DFT results

crystal; symmetry; case; functional; remark; result
Co3FeGe; Cmcm, #63; (1 1 0) slab, 7.6 Å thin film; r2SCAN; -; surface energy 2.2 J m-2
Na10OPd5S9; Cm, #8; closely spaced impurity pair; r2SCAN; -; "calculated widest band gap in the vicinity of the Fermi level 1.196 eV; calculated energy gap between occupied and unoccupied states 1.196 eV"
IrCuZnGa; I-4m2; (100) surface, 9.5 Å film; r2SCAN; -; DOS within ~0.2 eV of E_F 0.321 states/eV per atom
Ir5Nb3; Amm2, #38; -; PET-OMat-S (machine-learned potential); -; formation enthalpy -0.5 eV atom⁻¹
CoMn2O6; C2/m, #12; -; rVV10; not the ground state; net spin moment 0.7 μB/atom
ZrTiSn; I4/mmm; -; PBEsol+DMFT; -; "largest lasting magnetic moment of any d shell in the paramagnetic regime 0.420 μ_B; max. instantaneous d moment 1.698 μ_B; quasiparticle mass renormalisation 1.352"
Y3Ag3Si2Ge; P-62m; (10-10) surface, 6.0 Å film; HSE06; -; DOS within ~0.2 eV of E_F 0.236 states/eV per atom
SrIr2CuGa4; R-3m; -; PBEsol; -; "C33 102.1 GPa; C44 32.43 GPa; Poisson's ratio (Hill) 0.356; polycrystalline longitudinal elastic wave velocity v_l 3.651 km s⁻¹; transverse sound velocity v_t of the polycrystalline aggregate 1.727 km s⁻¹; θ_D from the mean sound velocity 222.6 K"
L21 AlNbRu2; -; substitutional Pd impurity at the Ru site, 1 out of 16; r2SCAN; -; "lattice constant a 6.163 Å; ⟨d_NN⟩ (dopant site, 8-fold coordination) 2.691 Å; per-atom volume change ΔV/V_0 0.386 %"
Pt4SSe5Te2; P1, #1; -; LDA (VWN); -; DOS within ~0.4 eV of E_F 0.321 states/eV per atom
As2HgK2Na2; R-3m, #166; (11-20) slab, 5.3 Å thin film; BLYP; -; conduction band minimum below the vacuum level 1.3 eV
Nb3Ta4; R-3m, #166; -; PET-OMAD-S (machine-learned potential); -; minimum optical phonon frequency ω_min at the Γ point (imaginary modes negative) 65.93 cm-1
In3Pd12W; P4/mmm, #123; neutral Pd monovacancy (site 4 of 5), 32 atoms/cell; HSE12s; -; DOS within ~0.4 eV of E_F 0.320 states/eV per atom
YHf5N6; C2/m; (010) surface, 4.8 Å film; HSE06; doubtful: it includes the strain energy of another functional's geometry; surface energy 3.4 J m-2
MnAu2Al; P63/mmc; neutral Au-on-Al antisite, 32-atom cell, from the pure elements; r2SCAN; doubtful; energy of formation 1.1 eV
Cu2MgSe4Si; Pmn21, #31; substitutional Pb impurity at the Si site, 1 out of 4; PBEsol; -; energy of substitution 1.2 eV
HfNbNiSi2; C2/m, #12; neutral Hf self-interstitial, 30 atoms/cell; PBEsol; -; DOS within ~0.4 eV of E_F 0.454 states/eV per atom
ScSbO4; P21/c; -; LDA; -; hole effective mass (harmonic mean over directions) 1.793 m0
AlC2Zr3 MAX phase; P63/mmc, #194; substitutional Cr impurity at the Al site, 1 out of 6; r2SCAN; -; energy of substitution 2.0 eV
ε-indium monoselenide; -; substitutional Re impurity at the In site (site 2 of 2), 1 out of 16; HSE06+D3(BJ); doubtful; energy of substitution 4.3 eV
BaCrS2; P4/nmm, #129; substitutional Cs impurity at the Ba site, 1 out of 8; r2SCAN+rVV10; doubtful: the moment doesn't fit the electron count, so bands are partly filled on this k-mesh; "M_tot per cell 0.555 μ_B; largest local magnetic moment (spin contribution) 3.222 μ_B"
Cu2Ni3Ru; P3m1, #156; (11-20) slab, 6.3 Å thin film; r2SCAN; doubtful; WF 4.4 eV
GaSe; -; sheet; mBEEF; -; VBM depth below vacuum 6.2 eV
CdHg2S3; Cc, #9; -; PBEsol; -; B_0 61 GPa